Computed values

formula & space group & system & functional & ionisation energy [eV] \\
\hline
BiAsO$_{3}$ & No. 14 & (0 0 1)-oriented surface & r²SCAN+D4 & 5.71 \\
In$_{5}$AgTe$_{8}$ & No. 111 & (0 0 1)-oriented surface & r²SCAN+rVV10 & 5.13 \\
CaAl2Si2O8 & P-3c1 & (0001) surface & r2SCAN & 5.37 \\
Hf$_{5}$Ga$_{2}$Sc$_{2}$O$_{16}$ & No. 12 & (0 0 1)-oriented surface & r2SCAN & 6.87 \\
Sn$_{2}$TiCd$_{9}$Na$_{6}$O$_{18}$ & No. 5 & (1 0 2)-oriented surface & r2SCAN & 4.91 \\
RbTeO$_{3}$ & No. 15 & (1 1 $\bar{2}$)-oriented surface & r2SCAN & 4.47 \\
ordered Ga$_{0.25}$Al$_{0.75}$As & No. 115 & (1 1 4)-oriented surface & r2SCAN & 5.52 \\
SnAl$_{2}$Te & No. 122 & (1 1 0)-oriented surface & r2SCAN & 4.83 \\